gas-phase conversion of SnCl2 to Sn(CH3O)Cl via protonolysis by CH3OH with release of HCl by collision-limit rate theory on ωB97M-V//ωB97X-D3(BJ) (remark: this method missed its lab check on rates; no saddle was found, and the real rate may be far lower) → common logarithm of an upper bound on the high-pressure-limit reaction probability per collision at 100 °C -7.7, common logarithm of an upper bound on the high-pressure-limit reaction probability per collision at 200 °C -6.2, common logarithm of an upper bound on the high-pressure-limit reaction probability per collision at 300 °C -5.3, common logarithm of an upper bound on the high-pressure-limit reaction probability per collision at 400 °C -4.6
the gas-phase ligand exchange Ta(CH3)3Cl2 + Al(CH3)3 → Ta(CH3)4Cl + Al(CH3)2Cl by collision-limit rate theory on ωB97M-V//ωB97X-D3(BJ) (remark: not checked against measurements; no saddle was found, and the real rate may be far lower) → common logarithm of an upper bound on the high-pressure-limit reaction probability per collision at 100 °C -1.7, common logarithm of an upper bound on the high-pressure-limit reaction probability per collision at 200 °C -1.1, common logarithm of an upper bound on the high-pressure-limit reaction probability per collision at 300 °C -0.7, common logarithm of an upper bound on the high-pressure-limit reaction probability per collision at 400 °C -0.5
gas-phase conversion of RhCl(CO)2 to Rh(CH3O)(CO)2 via protonolysis by CH3OH with release of HCl by collision-limit rate theory on ωB97M-V//ωB97X-D3(BJ) (remark: this method missed its lab check on rates; no saddle was found, and the real rate may be far lower) → common logarithm of an upper bound on the high-pressure-limit reaction probability per collision at 100 °C -12.0, common logarithm of an upper bound on the high-pressure-limit reaction probability per collision at 200 °C -9.6, common logarithm of an upper bound on the high-pressure-limit reaction probability per collision at 300 °C -8.0, common logarithm of an upper bound on the high-pressure-limit reaction probability per collision at 400 °C -6.9
the gas-phase ligand exchange MoI4 + Al(CH3)2Cl → MoClI3 + Al(CH3)2I by collision-limit rate theory on ωB97M-V//ωB97X-D3(BJ) (remark: not checked against measurements; no saddle was found, and the real rate may be far lower) → common logarithm of an upper bound on the high-pressure-limit reaction probability per collision at 100 °C -1.7, common logarithm of an upper bound on the high-pressure-limit reaction probability per collision at 200 °C -1.2, common logarithm of an upper bound on the high-pressure-limit reaction probability per collision at 300 °C -0.9, common logarithm of an upper bound on the high-pressure-limit reaction probability per collision at 400 °C -0.7